## MgLa2CN [Cmme, No. 67], 2/2 superlattice
PET-OMAD-S (machine-learned potential) results
average volume per atom: 20.2 A^3/atom

## Ba2Cu2AsSb [Pmma, No. 51]
DFT-PBEsol results
average volume per atom: 26.2 A^3/atom

## TiCo2AsP [P-3m1], 2 + 2 superlattice
SevenNet-l3i5 (machine-learned potential) results
average volume per atom: 14.0 A^3/atom

## HfTiIr2 [P4/mmm, No. 123], 1/1 superlattice
TPSS results
average volume per atom: 16.1 A^3/atom

## ZrTiO4 (zirconium titanate) [Pmmm, No. 47], 1/1 superlattice
SevenNet-0+D3(BJ) (machine-learned potential) results
average volume per atom: 11.9 A^3/atom

## D022 titanium trialuminide
MS0 results
average volume per atom: 15.8 A^3/atom

## ZrNb2N [P4/nmm, No. 129]
DFT-PBEsol results
average volume per atom: 15.0 A^3/atom

## LaLuK2F8 [P4/mmm, No. 123], 1/1 superlattice
DFT-r2SCAN results
average volume per atom: 15.9 A^3/atom

## AlInSe2 [Pmmm], 3 + 3 superlattice
DFT-r2SCAN results
average volume per atom: 24.0 A^3/atom

## Ag2ScAlO4 [P2/m], 3 + 3 superlattice
DFT-PBEsol results
average volume per atom: 12.2 A^3/atom

## Zr4SeS [C2/m, No. 12]
DFT-HSE06 results
average volume per atom: 20.9 A^3/atom

## RuBi [Pnma]
DFT-r2SCAN results
average volume per atom: 20.6 A^3/atom